{"formula": "AuIn₂Sn₂", "sg": "C2/m", "case": "(001) surface plane, slab thickness = 12.7 Å", "xc": "GGA-PBE", "work function [eV]": 4.02}
{"formula": "Mg₂ZnO₃", "sg": "Immm", "case": "(010) surface plane, slab thickness = 6.3 Å", "xc": "LDA", "remark": "doubtful: it includes the strain energy of another functional's geometry", "surface formation energy [J m-2]": 1.16}
{"formula": "Sb₄Se₃Te₃", "sg": "C2/m", "xc": "GGA-PBE", "bulk modulus [GPa]": 16}
{"formula": "TaWMoP₃", "sg": "Amm2", "xc": "r2SCAN+rVV10", "remark": "doubtful: it includes the strain energy of another functional's geometry", "enthalpy of formation [eV per atom]": -0.72}
{"formula": "rhombohedral barium titanium oxide", "sg": "R3m", "experiment": "BaTiO3 (P4mm): band gap 3.3 eV (n-type)", "xc": "PBEsol+U", "remark": "doubtful: this method may have relaxed the cell to another structure than the given one", "calculated electronic band gap [eV]": 2.00}
{"formula": "Si₃CGe₂", "sg": "P3m1", "case": "(112̄0) surface plane, slab thickness = 3.6 Å", "xc": "GGA-PBEsol", "E_vac − E_VBM [eV]": 4.94}
{"formula": "Pb₃Cd₃Se₂STe₃", "sg": "Cm", "xc": "GGA-PBE", "ΔE_mix vs. R3m PbCdSeTe and R3m PbCdSTe [meV/atom]": 0.761}
{"formula": "HfSnS2Se2", "sg": "Pm", "case": "sheet, 1 layer", "xc": "PBE+D3(BJ)", "mean nearest-neighbor separation [angstrom]": 2.582, "thickness between the outermost atoms [angstrom]": 3.117, "a-axis length [angstrom]": 3.664, "unit-cell parameter b [angstrom]": 6.547}
{"formula": "InGaN2", "sg": "P3m1", "xc": "PET-MAD-S 1.6 (machine-learned potential)", "average volume per atom [Å³/atom]": 13.4}
{"formula": "CuSn₄", "sg": "Ccce", "xc": "PET-OMAD-S (machine-learned potential)", "remark": "without LO-TO splitting", "top zone-centre optical mode [cm-1]": 159}
{"formula": "ZrHf₃Al₂N₂", "sg": "P3m1", "case": "substitutional gallium impurity at the aluminum site (GaAl) (next to 6 Al and 6 Hf), dopant: Ga, 25%", "xc": "GGA-PBEsol", "a-axis length [angstrom]": 3.179, "lattice constant c [angstrom]": 14.15, "mean distance between the dopant and its 12 nearest neighbours [angstrom]": 3.022, "volume change per atom [%]": -0.461}
{"formula": "YCl", "sg": "R-3m", "case": "sheet, 1 layer", "xc": "rev-vdW-DF2", "enthalpy of formation [eV per atom]": -1.56}
{"formula": "GaInO₃", "sg": "R3̄", "case": "(0001) surface plane, slab thickness = 18.8 Å", "experiment": "bulk GaInO3 (β-Ga2O3 type, C2/m): band gap 3.3 eV (approximate)", "xc": "PBE0@PBE", "calculated smallest valence-to-conduction band gap at the same k-point [eV]": 4.005}
{"formula": "Ti₂TaNbO₈", "sg": "Immm", "xc": "MS2", "magnetic moment per atom [μ_B/atom]": 0.13}
{"formula": "Hf3Cu4Ge2", "sg": "P-62m", "case": "neutral Cu vacancy (9-fold site), 27-atom cell", "xc": "LAK", "near-Fermi-level density of states (DOS, window half-width ≈ 0.4 eV) [states/eV per atom]": 0.318}
{"formula": "Ga₂AlAs₃", "sg": "Imm2", "case": "(100) surface plane, slab thickness = 10.1 Å", "xc": "rSCAN", "calculated electronic band gap [eV]": 1.04}